Mn at the coincidence interface of Mo(110) with Ti-terminated TiN(111), one solute atom per 0.98 nm², matched at 14:13 surface cells, rotated by 0.8°, TiN strained by 0.2% and -2.7% | GGA-PBEsol (remark: not checked against measurements; an idealized interface, with no sites tried inside the TiN) | minimum segregation energy over all sites, relative to a substitutional site in bulk Mo (negative if bound) -0.13 eV
Zn solute at the Σ17 (530)[001] symmetrical tilt GB in bcc Mo, X_Mo substitutional at the GB, distance to GB plane 2.6 Å, one X atom per 0.87 nm² | r²SCAN (remark: this method missed its lab check) | solute segregation energy, referenced to a substitutional site in bulk Mo (negative values favour segregation) -0.05 eV
chlorine at the coincidence-lattice interface of molybdenum (110) with the (0001) face of β-phase Si₃N₄, solute coverage 1 atom per 1.05 nm², 15:2 coincidence cell, 19.5° rotation, Si₃N₄ strained 3.6% and 1.5% | r²SCAN (remark: not checked against measurements; an idealized interface, with no sites tried inside the Si3N4) | minimum segregation energy over all sites, relative to a substitutional site in bulk Mo (negative if bound) -3.52 eV
Nb at the coincidence interface of Mo(110) with O-terminated α-quartz SiO2(0001), one solute atom per 1.19 nm², matched at 17:6 surface cells, rotated by 4.7°, SiO2 strained by -0.9% and -4.3% | RPBE (remark: not checked against measurements; an idealized interface, with no sites tried inside the SiO2; the partner has distorted) | minimum segregation energy over all sites, relative to a substitutional site in bulk Mo (negative if bound) -0.62 eV
P at the Mo/α-Al₂O₃ coincidence phase boundary, (110) plane of Mo against the Al-terminated (0001) plane of α-Al₂O₃, solute coverage 1 atom per 0.77 nm², 11:4 coincidence cell, 7.1° rotation, Al₂O₃ strained 2.4% and -3.9% | r²SCAN (remark: not checked against measurements; an idealized interface, with no sites tried inside the Al2O3; the cell's two interfaces act on each other across the thin layer) | minimum segregation energy over all sites, relative to a substitutional site in bulk Mo (negative if bound) -1.42 eV